Ta2MoCo (space group P4/mmm); r2SCAN meta-GGA; number of electrons in occupied 5d states per Ta atom 4.0; EF-referenced center of mass of the occupied Ta 5d partial DOS -2.51 eV; number of electrons in occupied 4d states per Mo atom 5.4; EF-referenced center of mass of the occupied Mo 4d partial DOS -2.27 eV; number of electrons in occupied 3d states per Co atom 7.7; EF-referenced center of mass of the occupied Co 3d partial DOS -2.64 eV
Ba2YO4 (space group I4/mmm); r2SCAN meta-GGA; stiffness matrix element C11 150 GPa; stiffness matrix element C12 52.5 GPa; stiffness matrix element C13 59.8 GPa; stiffness matrix element C33 164 GPa; stiffness matrix element C44 35.4 GPa; stiffness matrix element C66 41.7 GPa
AuS2O6F2 (space group P-1); r2SCAN+rVV10; maximum local spin magnetic moment μ_spin within a sphere 0.55 μ_B
La2Ir3CuSi4 (space group P-4m2); r2SCAN meta-GGA; incompressibility 157 GPa
HfTi4Mn5 (space group P4/mmm); r2SCAN with spin–orbit coupling; anisotropy constant K 4.75 MJ/m³; MAE 0.89 meV per magnetic atom; μ₀H_K 22 T; dimensionless magnetic hardness (κ) 4.43; upper limit of the energy product 61 kJ/m³; spin magnetisation 0.55 T
YPaSe4 (space group C2/m); r2SCAN+rVV10; electric field gradient Vzz at Y 2.99 ×10²¹ V/m²; electric field gradient asymmetry η at the yttrium nucleus 0.02; electric field gradient Vzz at Pa 19.5 ×10²¹ V/m²; electric field gradient asymmetry η at the protactinium nucleus 0.32
CdPdF6 (space group R-3); r2SCAN meta-GGA; electric field gradient Vzz at Cd -1.46 ×10²¹ V/m²; electric field gradient asymmetry η at the cadmium nucleus 0.00; electric field gradient Vzz at F 22.2 ×10²¹ V/m²; electric field gradient asymmetry η at the fluorine nucleus 0.21
ZrZnGa (space group P-6m2); r2SCAN meta-GGA; DOS at the Fermi level 0.36 per eV per atom
Ca2VPt7P3 (space group I-4m2); r2SCAN meta-GGA; magnitude of the V spin magnetic moment with spin-orbit coupling 1.89 μ_B
ScHf2Co (space group Pnma); r2SCAN meta-GGA; ρλ along the worst axis 33.4 ×10⁻¹⁶ Ω m²
Mg2CuAgBi2 (space group Pm); r2SCAN meta-GGA; avg. Bader charge (Mg) 1.56 e; avg. Bader charge (Cu) -0.70 e; avg. Bader charge (Ag) -0.94 e; avg. Bader charge (Bi) -0.74 e
KNa2LiRh2O6 (space group C2/m); r2SCAN meta-GGA; Rh–O nearest-neighbor distance 1.95 Å; Li–O nearest-neighbor distance 2.01 Å; Na–O nearest-neighbor distance 2.33 Å; K–O nearest-neighbor distance 2.52 Å
MgZn2V3O8 (space group C2/m); HSE06 hybrid DFT; calculated smallest valence-to-conduction band separation at the same k-point 1.86 eV
TlHgRuCl6 (space group C2); r2SCAN+rVV10; volume per atom 27 Å3/atom
V4CuAuC2 (space group P-6m2); r2SCAN meta-GGA; number of electrons in occupied 3d states per V atom 3.9; EF-referenced center of mass of the occupied V 3d partial DOS -2.52 eV; number of electrons in occupied 3d states per Cu atom 9.7; EF-referenced center of mass of the occupied Cu 3d partial DOS -3.03 eV; number of electrons in occupied 5d states per Au atom 9.6; EF-referenced center of mass of the occupied Au 5d partial DOS -5.04 eV
KPbMgCl6 (space group P-31c); r2SCAN+rVV10; ΔEf -1.7 eV per atom